First-principles data

At the r²SCAN+rVV10 level, SnMn₂SeS₃ (Amm2) shows a density of 4.71 g/cc, an energy relative to the most stable decomposition products of 18 meV per atom and an E_coh per atom of 4.01 eV/atom. At the r²SCAN+rVV10 level, antiperovskite BiSr₃N shows a density of 5.74 g/cc, an energy relative to the most stable decomposition products of -173 meV per atom and an E_coh per atom of 3.75 eV/atom. According to DFT-r2SCAN, Sc2MoC2N (P-3m1) has a density of 5.55 g/cc, an energy relative to the most stable decomposition products of 18 meV per atom, an E_coh per atom of 6.63 eV/atom and a total DOS at the Fermi energy of 0.35 per eV per atom. At the r²SCAN+rVV10 level, CsK₂P (cesium potassium phosphide) (Fm3̄m) shows a density of 3.09 g/cc, an energy relative to the most stable decomposition products of 1 meV per atom and an E_coh per atom of 1.90 eV/atom.